α-cristobalite SiO2(101) surface with 4.9 single silanol groups/nm², reaction O-BBr2* + H2O → O-BBr(OH)* + HBr (co-reactant's ligand exchange; following O-H* + BBr3 → O-BBr2* + HBr; the grafted B is bonded to one O of the surface), cell area 1.63 nm² by transition-state theory on r2SCAN+rVV10 (remark: this method missed its lab check on barriers; the products lie above the transition state) => log_10 k(100 °C) for barrier crossing by the adsorbed reactant (k in s⁻¹) 8.2, log_10 k(200 °C) for barrier crossing by the adsorbed reactant (k in s⁻¹) 9.1, log_10 k(300 °C) for barrier crossing by the adsorbed reactant (k in s⁻¹) 9.7, log_10 k(400 °C) for barrier crossing by the adsorbed reactant (k in s⁻¹) 10.2
hydrolytic scission, facilitated by aqueous H3PO4, of the silicon–nitrogen bond in SiH(NH2)2-NHSiH3 (a cluster representing hydrogen-rich nitride or polysilazane), 3 extra explicit H2O, [etchant] = 1 M, associative pathway by ωB97M-V/C-PCM//B3LYP-D4 (remark: this method missed its lab check; probably overstates the barrier, as another protonated group would leave first; another of the molecules may react from a side branch more easily; ωB97M-V's Si-N barriers are far below those from measured etch rates) => overall free-energy barrier ΔG‡ (25 °C, largest climb from the reactants or any earlier minimum) 64.7 kJ/mol, log10 of the pseudo-first-order Eyring rate constant per bond in s⁻¹ at 25 °C and 1 mol/L etchant 1.5
reaction Al(N(CH3)2)2* → Al(N(CH3)2)* + N(CH3)2* on Al/Cu-terminated θ-CuAl2(101) by optB88-vdW//rev-vdW-DF2 (remark: this method puts whole depositions too far uphill) => surface reaction energy ΔE, each adsorbate in its own cell -0.08 eV
uncharged 180° domain wall in an SnS-type monolayer of Ge2STe (Ge and S above, Ge and Te below), walls begun at an upper-metal row, 10 cells per period with two walls by DFT-PBEsol (remark: not checked against measurements; the wall may be at a saddle, and functionals differ widely) => wall line energy γDW (negative values indicate a preference for stripes) 63.70 meV/Å, wDW from the steepest inter-row gradient 7.1 Å, maximum polar displacement within a domain as a fraction of the single-domain value 1.01